DFT-HSE06 gives AgBSe₂ (space group I4̄2d) a calculated band gap of 2.6 eV.
DFT-r2SCAN predicts that a neutral missing neodymium atom (VNd) in bixbyite neodymium oxide (neodymium-rich environment) has a ΔEf of 13.0 eV.
r²SCAN+rVV10 predicts that magnesium tin nitride (space group I4₁/amd) has a D_calc of 6.41 g/cm3, an energy relative to the most stable decomposition products of 62 meV atom⁻¹ and a cohesion energy of 4.22 eV per atom.
DFT-r2SCAN gives K₅Cr₈S₁₆ (space group R3̄m) a volume per atom of 22 Å3/atom.
r²SCAN+rVV10 predicts that defect chalcopyrite HgAl₂Te₄ has a magnetic moment of 0.0 μB/atom.
DFT-HSE06 gives Ba4Sb2O (space group Pnma) a calculated band gap of 1.7 eV.
DFT-r2SCAN gives the (105) surface of AcSnGe (space group Imma) an electron work function of 3.6 eV.
DFT-r2SCAN predicts that Mg₂AlO₂(BO₃) (space group Pbam) has a D_calc of 3.44 g/cm3, an energy relative to the most stable decomposition products of 3 meV atom⁻¹ and a cohesion energy of 6.07 eV per atom.
DFT-r2SCAN predicts that AcRhSi3 (space group C2/m) has a volume per atom of 19 Å3/atom.
the study of a defect (r²SCAN+rVV10, against HSE06's band edges) predicts that hydrogen at an interstitial site (Hᵢ) in MgAs₄ (space group P4₁2₁2) has an E_form (mid-gap Fermi level, growth conditions favoring the defect) of 1.57 eV.
DFT-r2SCAN predicts that the (230) surface plane of Nd₁₁Ni₄In₉ (space group Cmmm) (spin polarization neglected) has an E_surf of 1.0 J m-2.
DFT-HSE06 predicts that SrRu₂As₂ (space group I4/mmm) has a volume per atom of 19 Å3/atom.
DFT-HSE06 predicts that PtMo₂O₈ (space group C2/c) has a ΔEf of -1.4 eV per atom.
DFT-r2SCAN predicts that LiLa₃Ta₂O₈F₄ (space group I4₁/a) has a calculated band gap of 5.4 eV.
DFT-r2SCAN predicts that the (110) surface plane of La₃BeCN₂ (space group P4/mmm) has an electron work function of 1.9 eV.
RPBE predicts that the (100) surface plane of Rh₄AuSb₁₂ (space group Im3̄) (slab: large) has a RPBE-calculated adsorption energy E_ads for OH of 0.26 eV, a RPBE-calculated adsorption energy E_ads for OOH of 3.65 eV and a DFT-RPBE adsorption energy of OH relative to that of OOH of -3.38 eV.